Simulation summary

| crystal | space group | functional | quadrupole coupling size (Ti) [MHz] | highest NQR line (Ti) [MHz] |
|---|---|---|---|---|
| Ga₂TiO₅ | C2/c | r²SCAN | 22.0 | 4.35 |